First-principles data

bismuth antimonide Bi3Sb (space group Pm), under uniaxial strain of +0.75% in the [001] direction
functional: DFT (PBEsol)
longest distance from Sb to its first shell of neighbours: 3.007 Å
mean transverse strain: -0.145 %

barium strontium titanium oxide BaSrTi2O6 (space group P4/mmm), under uniaxial strain of -3% in the [001] direction
functional: DFT (PBEsol)
mean transverse strain: 0.775 %

Cs6OCl4 (space group R-3c), under uniaxial strain of -1% in the [0001] direction
functional: DFT (PBEsol)
mean transverse strain: 0.272 %

hafnium platinum silicide HfPtSi2 (space group Pmc2_1), -2.4% isotropic strain within the (010) plane
functional: r2SCAN meta-GGA
volume: 16.1 Å³/atom